At the ωB97M-V//ωB97X-D3(BJ) level, the Co(CO)(OH2)⁺ + NO dissociation channel of isolated Co(CO)(NO)(OH2)⁺ (remark: not checked against measurements; unsure, as CCSD(T) disagrees; spin-contaminated) shows an E_diss at 0 K of 0.87 eV.
At the ωB97M-V//ωB97X-D3(BJ) level, cleavage of free SiCl(OH)2⁺ into Si(OH)2 and Cl with the charge retained on the Cl fragment (remark: not checked against measurements) shows an E_diss at 0 K of 8.54 eV.
According to ωB97M-V//ωB97X-D3(BJ), the gas-phase dissociation SH(NEt2)⁺ → SH + NEt2⁺ (rearranged) (remark: not checked against measurements) has an E_diss at 0 K of 0.05 eV.
According to ωB97M-V//ωB97X-D3(BJ), the gas-phase dissociation Ge(OH)(dmap)⁺ → Ge(dmap)⁺ + OH (dmap: 1-dimethylamino-2-propoxo) (remark: not checked against measurements) has an E_diss at 0 K of 1.98 eV.
According to ωB97M-V//ωB97X-D3(BJ), bond cleavage in gaseous AsH2Cl⁻ yielding AsH2⁻ and a neutral Cl atom (remark: not checked against measurements) has an E_diss at 0 K of 2.81 eV.
At the ωB97M-V//ωB97X-D3(BJ) level, cleavage of free CrO2Br⁺ into CrOBr and O with the charge retained on the O fragment (remark: not checked against measurements; unsure, as CCSD(T) disagrees; the double hybrid and the other functionals disagree; a ground state's spin is unsure) shows an E_diss at 0 K of 7.34 eV.
According to ωB97M-V//ωB97X-D3(BJ), the gas-phase dissociation GaMe2(OCH2CF3)⁻ → GaMe2 + OCH2CF3⁻ (remark: not checked against measurements) has an E_diss at 0 K of 2.13 eV.
At the ωB97M-V//ωB97X-D3(BJ) level, the gas-phase dissociation BMe2⁺ → BMe⁺ + CH3 (remark: not checked against measurements) shows an E_diss at 0 K of 6.04 eV.
At the ωB97M-V//ωB97X-D3(BJ) level, the gas-phase dissociation Rh(acac)(C2H4)⁺ → Rh(acac) + C2H4⁺ (acac: acetylacetonato) (remark: not checked against measurements; a ground state's spin is unsure; spin-contaminated) shows an E_diss at 0 K of 4.96 eV.
At the ωB97M-V//ωB97X-D3(BJ) level, the gas-phase dissociation GeBr⁺ → Ge + Br⁺ (remark: not checked against measurements; an atom's spin-orbit lowering may be too small) shows an E_diss at 0 K of 7.88 eV.
At the ωB97M-V//ωB97X-D3(BJ) level, bond cleavage in gaseous CHI3⁻ yielding CI3⁻ and a neutral H atom (remark: not checked against measurements) shows an E_diss at 0 K of 3.01 eV.
At the ωB97M-V//ωB97X-D3(BJ) level, Ti(CF3)Cl3⁻(g) → TiCl3(g) + CF3⁻(g) (remark: not checked against measurements) shows an E_diss at 0 K of 3.35 eV.
At the ωB97M-V//ωB97X-D3(BJ) level, the gas-phase dissociation MoCl(OMe)⁻ → Mo(OMe) + Cl⁻ (remark: not checked against measurements) shows an E_diss at 0 K of 2.17 eV.
According to ωB97M-V//ωB97X-D3(BJ), the gas-phase dissociation Ir(C4H6)⁺ → Ir⁺ + 1,3-C4H6 (ligand: butadiene) (remark: not checked against measurements; includes a large, rough spin-orbit shift; a ground state's spin is unsure) has an E_diss at 0 K of 4.67 eV.
At the ωB97M-V//ωB97X-D3(BJ) level, SiH(NCO)⁻(g) → SiH(g) + NCO⁻(g) (remark: not checked against measurements) shows an E_diss at 0 K of 2.36 eV.
At the ωB97M-V//ωB97X-D3(BJ) level, the reaction Cu(CO)3⁺(g) → Cu(CO)2(g) + CO⁺(g) (remark: not checked against measurements) shows an E_diss at 0 K of 9.20 eV.
At the ωB97M-V//ωB97X-D3(BJ) level, the gas-phase dissociation ZnMe(NCO)⁻ → Zn(NCO)⁻ + CH3 (remark: not checked against measurements) shows an E_diss at 0 K of 1.32 eV.
At the ωB97M-V//ωB97X-D3(BJ) level, the gas-phase dissociation BiCl3⁻ → BiCl2 + Cl⁻ (remark: not checked against measurements) shows an E_diss at 0 K of 1.81 eV.
According to ωB97M-V//ωB97X-D3(BJ), the gas-phase dissociation NsBu2⁻ → CH3CH2CH(CH3)N + CH3CHCH2CH3⁻ (parent molecule: di-sec-butylaminyl radical) (remark: not checked against measurements) has an E_diss at 0 K of 4.17 eV.
At the ωB97M-V//ωB97X-D3(BJ) level, the gas-phase dissociation AlCl2(hfac)⁺ → AlCl2⁺ + hfac (hfac: hexafluoroacetylacetonato) (remark: not checked against measurements) shows an E_diss at 0 K of 3.28 eV.
At the ωB97M-V//ωB97X-D3(BJ) level, the gas-phase dissociation TeMeBr⁻ → TeMe + Br⁻ (remark: not checked against measurements) shows an E_diss at 0 K of 0.45 eV.
According to ωB97M-V//ωB97X-D3(BJ), the gas-phase dissociation NbCl4(SMe)⁻ → NbCl4⁻ + SMe (remark: not checked against measurements; far from the other functionals) has an E_diss at 0 K of 2.44 eV.
At the ωB97M-V//ωB97X-D3(BJ) level, the MoO(OH)⁺ + OH dissociation channel of isolated MoO(OH)2⁺ (remark: not checked against measurements) shows an E_diss at 0 K of 4.25 eV.
According to ωB97M-V//ωB97X-D3(BJ), the gas-phase dissociation SiH2(OtBu)⁻ → SiH(OtBu)⁻ + H (remark: not checked against measurements) has an E_diss at 0 K of 3.25 eV.